Crystal, Functional, Remark, Result
N_S defect in freestanding single-layer 2H-MoS₂ at −2% biaxial strain, HSE06 hybrid DFT, -, favoured charge state q for EF in the middle of the gap -1 e; maximum stable charge state 0.00 e; most negative thermodynamically stable charge -1 e
Mo on an outer site of N in free-standing monolayer MoSi2N4, r2SCAN+rVV10, -, favoured charge state q for EF in the middle of the gap 0.00 e
O substitutional at the Se site of freestanding single-layer 2H-MoSe₂, dielectric-dependent range-separated hybrid r2SCAN, -, favoured charge state q for EF in the middle of the gap 0.00 e; only stable charge state 0.00 e
Cu substitutional at the Mo site of freestanding single-layer 2H-MoTe₂, r2SCAN+rVV10, -, favoured charge state q for EF in the middle of the gap 0.00 e
adsorbed F atom (F_ad) on free-standing monolayer 1T-PtSe₂, dielectric-dependent range-separated hybrid r2SCAN, -, favoured charge state q for EF in the middle of the gap 0.00 e; maximum stable charge state 1 e; most negative thermodynamically stable charge -1 e
adatom of O on free-standing monolayer WSe2 (2H) under 2% biaxial compression, HSE06 hybrid DFT, -, favoured charge state q for EF in the middle of the gap 0.00 e; only stable charge state 0.00 e
adsorbed Na atom (Na_ad) on free-standing monolayer 1T-HfS₂, dielectric-dependent range-separated hybrid r2SCAN, -, favoured charge state q for EF in the middle of the gap 1 e; maximum stable charge state 1 e; most negative thermodynamically stable charge 0.00 e
Ti substitutional at the Zr site of freestanding single-layer 1T-ZrS₂, rev-vdW-DF2, -, favoured charge state q for EF in the middle of the gap 0.00 e
N on Se's site in free-standing monolayer WSSe (Janus 2H), rev-vdW-DF2, -, favoured charge state q for EF in the middle of the gap -1 e
S on W's site in free-standing monolayer 2H-WS2, r2SCAN+rVV10, -, favoured charge state q for EF in the middle of the gap 0.00 e
same-plane sulfur divacancy in freestanding single-layer GeS with the puckered structure, dielectric-dependent range-separated hybrid r2SCAN, a further charge may be stable; a charge is only barely stable, favoured charge state q for EF in the middle of the gap 0.00 e; maximum stable charge state 2 e; most negative thermodynamically stable charge -1 e
Br substitutional at the Se site of freestanding single-layer InSe, dielectric-dependent range-separated hybrid r2SCAN, -, favoured charge state q for EF in the middle of the gap 1 e; maximum stable charge state 1 e; most negative thermodynamically stable charge -1 e
Li adatom on free-standing monolayer h-BN, HSE06 hybrid DFT, a further charge may be stable, favoured charge state q for EF in the middle of the gap 1 e; maximum stable charge state 1 e; most negative thermodynamically stable charge 0.00 e
Ti substitutional at the S site of freestanding single-layer 1T-SnS₂, dielectric-dependent range-separated hybrid r2SCAN, a further charge may be stable, favoured charge state q for EF in the middle of the gap 1 e; maximum stable charge state 2 e; most negative thermodynamically stable charge -1 e
lone Se adatom on free-standing Cairo-pentagonal monolayer PdSe₂, r2SCAN+rVV10, -, favoured charge state q for EF in the middle of the gap 0.00 e
vacancy on an inner site of N in free-standing monolayer WSi2N4, r2SCAN+rVV10, -, favoured charge state q for EF in the middle of the gap 0.00 e